Calculations on a Si atom (bonded to 4 O at 1.59 to 1.71 Å; 2.3 Å from the defect's centre; 1.5 Å into the amorphous SiO2 from the interface) at interstitial H (charge +1; 3.3 Å into the amorphous SiO2 from the interface) in a stack of m-phase HfO$_2$(001) on an amorphous SiO$_2$ layer with HSE06 ΔSCF (remark: atoms' shifts narrowly missed their lab check; one small model of the interface; the frozen core made Si's shifts 12% too large in test molecules) yield a core-level Si 2p binding-energy shift (relative to the same atom without the defect) of 1.44 eV.
With rev-vdW-DF2//r²SCAN+rVV10, we obtain for the reaction Y(CH3)* + F* + CH4(g) → Y(CH3)2* + HF(g) at the added Y atom (originally bonded to 6 F) on YF3(010) with one added YF3 unit (1.66 nm² cell) (remark: not checked against measurements) a reaction energy of the ligand's uptake of 2.98 eV.
With r²SCAN on r²SCAN+rVV10 geometries, we obtain for a C atom (bonded to H, C and 2 Co, and to Ir of the surface) of intact adsorbed dicobalt hexacarbonyl tert-butylacetylene on (2×2)-O_fcc/Ir(111) at θ_O = 0.25 (coverage 0.98 per nm²) (remark: at best metastable, as a reacted form is lower) a Bader charge of C (ground state) of -0.46 e.
With r²SCAN+rVV10, we obtain for zinc blende AlN with Mg on 8.33% of the cation sites and Sn on 8.33% of the cation sites (stress-free, one quasi-random Al40Mg4Sn4N48 cell) a mean Bader charge of Al of 2.49 e, a mean Bader charge of Sn of 1.99 e, a mean Bader charge of Mg of 1.69 e and a mean Bader charge of N of -2.38 e.
With optB88-vdW//rev-vdW-DF2, we obtain for the splitting of surface-bound Al(C$_2$H$_5$)$_2$(acac) into Al(C$_2$H$_5$)$_2$ and acac adsorbates on the RuAl(110) surface terminated by aluminum and ruthenium (acac: acetylacetonate) (remark: the same calculation in rev-vdW-DF2 missed its lab check) an activation barrier from the adsorbed reactant of 0.70 eV and an energy of the transition state relative to the gas-phase reactant of -1.71 eV.
Calculations on AlFI$_2$* → AlI$_2$* + F* on the Al-terminated Ni$_2$Al$_3$(10-11) surface with rev-vdW-DF2 (remark: this method missed its lab check) yield an activation barrier from the adsorbed reactant of 0.55 eV and an energy of the transition state relative to the gas-phase reactant of -2.23 eV.
Calculations on an O atom (bonded to 1 In, 1 Ga and 1 Zn; 3.25 Å from the defect) at interstitial H (charge -1; as a hydroxyl; nearest metals Ga at 2.3 Å, Ga at 2.4 Å, In at 2.5 Å, Ga at 2.6 Å and In at 2.9 Å) in amorphous mixed oxide of indium, gallium and zinc in the atomic proportions 1:2:1 with r2SCAN meta-GGA (remark: such values missed their lab check; a learned potential made the glass; metals trap two of the electrons, and in HSE06 such forms are almost never as stable as charge +1; includes a lasting rearrangement of the glass; the sign means little, as η is near 1) yield a quadrupole coupling C_Q of ¹⁷O of -4.50 MHz and a field-gradient asymmetry η of 0.94.
With one-shot HSE06 on r²SCAN+rVV10 orbitals and geometries, we obtain for a vacuum-separated ZrO$_2$ (001) slab containing 2 cation planes and constructed from the non-centrosymmetric orthorhombic structure (space group Pca2_1) (polar axis c, 1×2 cell, with 1 × (O²⁻ added on the positive face and O²⁻ taken off on the negative face) per 53 Å² cell, faces named by its polarization as cut) (remark: not checked against measurements; the film left that phase as it relaxed, and what it became depends on the search; the k-mesh can miss a band edge) an ionisation energy (polarization's negative face) of 8.95 eV, an electron affinity (polarization's positive face) of 3.53 eV and an electron affinity (polarization's negative face) of 3.53 eV.
Calculations on the second transition state in the aqueous oxidation of the Ge-Ge bond of GeH-Ge at a corner of a ten-atom cage cut from germanium and capped with H, as on a (111) face (a cluster model of germanium) by HO2⁻ (3 further explicit waters, etchant at 1 mol/L, multistep oxidation; at this point: Ge-O forms, Ge-Ge breaks, O-O breaks and H transfer) with B3LYP-D4/C-PCM yield a Ge-Ge distance (bond to the leaving group) of 2.703 Å, a magnitude of the imaginary frequency of 350 cm-1, a Ge-O distance (forming bond) of 2.540 Å and an angle between the forming bond and the bond to the leaving group of 43 degrees.
Calculations on SiH(CH$_3$)$_3$(ads) on Mo(110) precovered with cyclopentadienyl (Cp) groups at 2.3 per nm² (1.75 nm² cell) with rev-vdW-DF2 (remark: an adsorbed state may be short-lived) yield a shortest bond from adsorbate H to surface Mo of 2.02 Å, a longest C-Si bond length within the adsorbate of 1.88 Å and a Si-H bond length within the adsorbate of 1.55 Å.
Calculations on a complex of Si on the Ga site and a vacancy on the Ga sublattice in cubic gallium(III) arsenide (charge -1, spin 1/2, about C1 symmetry, nucleus: As with 3 Ga at 2.45 Å, with the most spin) with PBEsol on HSE06 geometries (remark: the isotropic part lacks core polarization; in a test radical the isotropic part was over 25% off the all-electron value) yield an isotropic ⁷⁵As hyperfine coupling a of 295 MHz and an axial ⁷⁵As hyperfine coupling b (A∥ = a + 2b) of 94.4 MHz.
With r2SCAN meta-GGA, we obtain for the Ni interstitial in zinc-blende boron phosphide (charge +1, 1 unpaired electron) (remark: sensitive to a small gap between the defect's levels) an on-site force constant of Ni (softest direction) of 7.0 eV/Å², an on-site force constant of Ni (intermediate direction) of 7.0 eV/Å² and an on-site force constant of Ni (stiffest direction) of 8.3 eV/Å².
With r2SCAN meta-GGA, we obtain for CoAl (space group Pm-3m) (under a constant hydrostatic tension of 2 GPa, in shear on (110) along [001], other stresses relaxed, stress and strain counted from the hydrostatic state) (remark: run without spin, though a magnetic state lies lower at the highest stress) a strain normal to the plane (at 21% shear strain) of 4.9 %, a strain normal to the plane (at 24.5% shear strain) of 6.2 %, a strain normal to the plane (at 28% shear strain) of 7.6 %, a strain normal to the plane (at 31.5% shear strain) of 9.0 % and a strain normal to the plane (at 35% shear strain) of 10.4 %.
With r²SCAN on HSE06 geometries, we obtain for a complex of Au at a substitutional site and the Li interstitial in silicon-I (charge 0, spin 1, about C3v symmetry, nucleus: Si with 4 Si at 2.35 to 2.36 Å, 3.84 Å from the atom with the most spin, mean of 6 alike) (remark: the ground state is unsure; the isotropic part lacks core polarization) an isotropic ²⁹Si hyperfine coupling a of -6.66 MHz and an axial ²⁹Si hyperfine coupling b (A∥ = a + 2b) of -1.66 MHz.
Calculations on cubic BN (F-43m) doped with Zn on 1.56% of the B sites (1.3×10²¹ cm⁻³) (periodic array of neutral dopants, at the undoped r2SCAN lattice, no spin-orbit coupling) with HSE06 on r²SCAN geometries (remark: not checked against measurements; its carriers are neither clearly free nor bound; the valence band edge is ill-defined) yield a computed mean energy of the minority-spin impurity band in the gap (above the valence band edge) of 0.49 eV, a computed bottom of the minority-spin impurity band in the gap (above the valence band edge) of 0.38 eV, a computed top of the minority-spin impurity band in the gap (above the valence band edge) of 0.61 eV, a filling of the minority-spin impurity band in the gap of 56 %, a share on Zn of the minority-spin impurity band in the gap of 16 % and a share on Zn's neighbors of the minority-spin impurity band in the gap of 38 %.
With HSE06 hybrid DFT, we obtain for Sn on Si's site next to a vacancy of O in α-quartz SiO2 (space group P3221) (in its lowest form at each charge) (remark: not checked against measurements) a change in formation energy at a hydrostatic volume change of -1.5% (charge 0) of 10 meV, a change in formation energy at a hydrostatic volume change of +1.5% (charge 0) of -9 meV, a change in formation energy at -2% biaxial strain in the (001) plane (charge 0) of 12 meV, a change in formation energy at +2% biaxial strain in the (001) plane (charge 0) of -15 meV, a change in formation energy at -1% strain under uniaxial stress along [100] in the most favourable orientation (charge 0) of -3 meV and a change in formation energy at +1% strain under uniaxial stress along [100] in the most favourable orientation (charge 0) of -20 meV.
Calculations on the etch step (*N)2(*NH)Si(OCH3) + HF(g) + H2O(g) → (*N)2SiF(OCH3)···*NH2 + H2O(g) (HF adding across the Si-N back bond (to *NH), with H2O as the proton's relay) on (0001)-oriented β-Si$_3$N$_4$ covered by NH$_2$ and NH species at respective areal densities of 6.0 and 6.0 per nm² (1.50 nm² cell) with HSE06-D3(BJ)//r²SCAN+rVV10 with a CCSD(T) cluster correction (remark: not checked against measurements) yield a co-adsorption energy of both molecules before reaction (negative if bound) of -1.29 eV.
Calculations on a complex of Lu on the Hf site and Sn on the Hf site in monoclinic hafnia (charge 0, spin 1/2, about C1 symmetry, nucleus: O with 1 Sn at 2.01 Å, 1 Hf at 2.10 Å, 1 O at 2.24 Å and 1 Lu at 2.39 Å, 2.24 Å from the atom with the most spin) with HSE06 hybrid DFT yield a net p spin on the atom (in its PAW sphere) of 0.324 electrons.
Calculations on initially unpassivated aluminum (100) surface with nitrogen adsorbed to an areal density of 6.3 atoms/nm² (1.27 nm² cell) with RPBE//r²SCAN+rVV10 (remark: a rebuilt layer, which a real surface needn't reach; r2SCAN+rVV10 missed its lab check on level shifts) yield a work function of 3.70 eV and a change in work function from the unmodified surface of -0.54 eV.
With DD-r²SCAN, we obtain for a complex of C on the O site and Sc on the Hf site in ordered Hf$_{0.5}$Zr$_{0.5}$O$_2$ (space group No. 7) (an ordered alloy, in its lowest form at each charge) (remark: not checked against measurements) a lowest principal value of the elastic dipole (positive if it expands the crystal) (charge -1, Fermi level at the valence band top) of -1.9 eV, a middle principal value of the elastic dipole (positive if it expands the crystal) (charge -1, Fermi level at the valence band top) of 15.6 eV and a highest principal value of the elastic dipole (positive if it expands the crystal) (charge -1, Fermi level at the valence band top) of 17.5 eV.
With r²SCAN+rVV10//rev-vdW-DF2, we obtain for adsorbed CHCOH on the Al/Cu-terminated (001) facet of the η2 phase of CuAl (lattice parameters a > c > b) (remark: the same calculation in rev-vdW-DF2 missed its lab check on binding energies) a harmonic free energy of adsorption at 10 Pa (200 °C) of -1.31 eV, a harmonic free energy of adsorption at 10 Pa (300 °C) of -1.04 eV and a harmonic free energy of adsorption at 10 Pa (400 °C) of -0.77 eV.
With HISS, we obtain for an O vacancy near the interface of an amorphous HfO$_2$ layer on a WS$_2$ monolayer (4.3 Å into the amorphous HfO2 from interface 2, at a site bonded to 4 Hf, Fermi level at the VBM of monolayer WS2, against O2 molecules) (remark: one site in one model; includes a wider rearrangement of the stack; not converged with the cell's size; a lower structure may be missing; not checked against measurements) a formation energy (charge +2) of -0.02 eV.
Calculations on an Al atom (bonded to 1 O at 1.93 Å and 7 Ti at 2.74 to 3.10 Å; 3.1 Å from the defect's centre; in the electrode's outer plane) at a Ti vacancy (in the electrode's outer plane) in a stack of amorphous HfO2 between Ti3AlC(001) electrodes with r2SCAN meta-GGA (remark: one small model of the interface; the stack's own moments are left out) yield a Bader charge of Al (ground state) of -0.29 e.
With HISS, we obtain for a complex of Ga on the In site and a vacancy on the In sublattice in cubic indium(III) oxide (on the In site with 6 O neighbours at a mean 2.19 Å and the In site with 6 O neighbours at a mean 2.19 Å, net spin 1 μB at charge -2 and 0 μB at charge -3, in a metastable form at charge -3) (remark: one charge is never the lowest (negative U); this method missed its lab check) a transition level above valence band (-2/-3) of 2.68 eV and a transition level below conduction band (-2/-3) of 0.87 eV.